Simulation summary

| formula | symmetry | method | result |
|---|---|---|---|
| Sr2NbMoO6 | C2/m | r2SCAN+U | average volume of strontium atoms by Bader partitioning 16.1 Å3; average volume of niobium atoms by Bader partitioning 8.8 Å3; average volume of molybdenum atoms by Bader partitioning 11.7 Å3; average volume of oxygen atoms by Bader partitioning 13.1 Å3 |
| Mg₈Cu₂Au | No. 12 | DFT (r2SCAN) | average volume of magnesium atoms by Bader partitioning 8.0 Å3; average volume of copper atoms by Bader partitioning 46.4 Å3; average volume of gold atoms by Bader partitioning 50.9 Å3 |
| Sc2AgZn16 | R3m | DFT (r2SCAN) | average volume of scandium atoms by Bader partitioning 12.9 Å3; average volume of silver atoms by Bader partitioning 18.7 Å3; average volume of zinc atoms by Bader partitioning 15.1 Å3 |
| Cu₃Nb₂O₈ | No. 2 | r2SCAN+U | average volume of copper atoms by Bader partitioning 10.0 Å3; average volume of niobium atoms by Bader partitioning 9.9 Å3; average volume of oxygen atoms by Bader partitioning 14.0 Å3 |
| Ag2CuF4 | I4/mmm | r2SCAN+U | average volume of silver atoms by Bader partitioning 19.5 Å3; average volume of copper atoms by Bader partitioning 8.1 Å3; average volume of fluorine atoms by Bader partitioning 12.4 Å3 |
| Sr₂TiTaO₆ | No. 2 | r2SCAN+U | average volume of strontium atoms by Bader partitioning 15.9 Å3; average volume of titanium atoms by Bader partitioning 7.8 Å3; average volume of tantalum atoms by Bader partitioning 8.8 Å3; average volume of oxygen atoms by Bader partitioning 13.1 Å3 |
| Tl₂BeSnSe₄ | No. 82 | r2SCAN+rVV10 | average volume of thallium atoms by Bader partitioning 30.7 Å3; average volume of beryllium atoms by Bader partitioning 2.5 Å3; average volume of tin atoms by Bader partitioning 20.8 Å3; average volume of selenium atoms by Bader partitioning 33.5 Å3 |
| Ba7At2Cl12 | P-6 | r2SCAN+rVV10 | average volume of barium atoms by Bader partitioning 26.3 Å3; average volume of astatine atoms by Bader partitioning 54.2 Å3; average volume of chlorine atoms by Bader partitioning 30.2 Å3 |
| Mg₂Hf₄Zr | No. 65 | DFT (r2SCAN) | average volume of magnesium atoms by Bader partitioning 16.4 Å3; average volume of hafnium atoms by Bader partitioning 26.7 Å3; average volume of zirconium atoms by Bader partitioning 22.0 Å3 |
| Ag₃NbBr₂Cl₆ | No. 12 | r2SCAN+rVV10 | average volume of silver atoms by Bader partitioning 20.4 Å3; average volume of niobium atoms by Bader partitioning 11.0 Å3; average volume of bromine atoms by Bader partitioning 34.0 Å3; average volume of chlorine atoms by Bader partitioning 26.8 Å3 |
| anyuiite (AuPb₂) | - | DFT (r2SCAN) | average volume of gold atoms by Bader partitioning 23.4 Å3; average volume of lead atoms by Bader partitioning 27.6 Å3 |
| Na₂TlLaBr₆ | No. 146 | r2SCAN+rVV10 | average volume of sodium atoms by Bader partitioning 9.6 Å3; average volume of thallium atoms by Bader partitioning 33.4 Å3; average volume of lanthanum atoms by Bader partitioning 22.3 Å3; average volume of bromine atoms by Bader partitioning 42.6 Å3 |
| Ni₃Rh₂Cu | No. 70 | DFT (r2SCAN) | average volume of nickel atoms by Bader partitioning 10.7 Å3; average volume of rhodium atoms by Bader partitioning 14.5 Å3; average volume of copper atoms by Bader partitioning 10.6 Å3 |
| SrPd₂GaSn | No. 129 | DFT (r2SCAN) | average volume of strontium atoms by Bader partitioning 19.1 Å3; average volume of palladium atoms by Bader partitioning 23.8 Å3; average volume of gallium atoms by Bader partitioning 18.1 Å3; average volume of tin atoms by Bader partitioning 24.0 Å3 |
| Na₂Cu₂PoO₆ | No. 12 | r2SCAN+U | average volume of sodium atoms by Bader partitioning 8.3 Å3; average volume of copper atoms by Bader partitioning 10.4 Å3; average volume of polonium atoms by Bader partitioning 12.0 Å3; average volume of oxygen atoms by Bader partitioning 15.4 Å3 |
| Zr5InSb2 | I4/mcm | DFT (r2SCAN) | average volume of zirconium atoms by Bader partitioning 18.1 Å3; average volume of indium atoms by Bader partitioning 26.0 Å3; average volume of antimony atoms by Bader partitioning 30.9 Å3 |